When the band of the rock of CH2 bonded to two C (the higher in wavenumber of 2 such; one mode per cell) at the reacting site after the step Ru(chd)(CO)3 → Ru(chd)(CO)2* + CO (chd = 1,3-cyclohexadiene) on low-cristobalite SiO2(101) (single-silanol coverage: 4.9 nm⁻²) (A_cell = 1.6 nm²) is calculated with r2SCAN+rVV10 (remark: not checked against measurements; the product may have lower forms), the IR intensity per cell with the field normal to the surface is 0.0 km/mol.
We ran PBEsol on the band of the antisymmetric N-H stretch of NH2 bonded to Hf (one mode per cell) at the reacting site before the step N-Hf(NH2)(NEtMe)2* + NH3 → N-Hf(NH2)2(NEtMe)* + HNEtMe (earlier: Hf(NEtMe)4 binds at N-H and loses NEtMe as HNEtMe, then NH3 replaces the grafted group's NEtMe with NH2, releasing HNEtMe) on (0001) face of beta-Si3N4 carrying 6.0 NH2 sites and 6.0 NH sites per nm² (A_cell = 1.5 nm²) (remark: not checked against measurements) and found that its IR intensity per cell with the field normal to the surface is 0.0 km/mol.
We ran r2SCAN+rVV10 on the band of the rock of GeH3 bonded to Ge (2 modes per cell) at the reacting site after the step Ge2H6(g) → Ge2H5* + H* (at the two atoms of one dimer (bare Si and bare Ge)) on otherwise H-covered Si(001)-2×1 (2.4 nm² cell) (remark: not checked against measurements; the product may have lower forms) and found that its IR intensity per cell with the field normal to the surface is 7.9 km/mol.
When the band of the antisymmetric Ru-C stretch of CH bonded to two C and Ru (mixed with the skeletal bend at CH bonded to two C and Ru; 2 modes per cell) at the reacting site after the step RuCp2 → Ru(C5H5)* + C5H5* on Ru(0001), with a quarter layer of O in hcp hollows (2×2) (1.0 nm² cell) is calculated with PBEsol (remark: not checked against measurements; the product may have lower forms), the IR intensity per cell with the field normal to the surface is 0.4 km/mol.
When the band of the O-H stretch of hydrogen-bonded OH bonded to Ga and In (one mode per cell) at the reacting site before the step O-SiH2(NHtBu)* + H2O → O-SiH2(OH)* + tBuNH2 (earlier: SiH2(NHtBu)2 binds at O-H and loses NHtBu as tBuNH2) on amorphous InGaZnO4 with 6.9 OH per nm² (1.2 nm² cell) is calculated with r2SCAN+rVV10 (remark: not checked against measurements; one small patch, and a learned potential made the glass), the IR intensity per cell with the field normal to the surface is 180 km/mol.